trigonal TiNb3CN3 (P3m1), +0.8% isotropic strain within the (0001) plane
functional: r2SCAN+rVV10
density of states within about 0.2 eV of the Fermi level: 0.424 states/eV per atom

Pt3Si (C2/m), -3% biaxial strain in the (100) plane, other dimensions held
functional: TM
density of states within about 0.2 eV of the Fermi level: 0.209 states/eV per atom

orthorhombic TiPt3Au2 (Cmmm)
functional: rev-vdW-DF2
density of states within about 0.2 eV of the Fermi level: 0.494 states/eV per atom

Mo2S3 (P21/m), +0.5% uniaxial strain along [010]
functional: r²SCAN
density of states within about 0.2 eV of the Fermi level: 0.413 states/eV per atom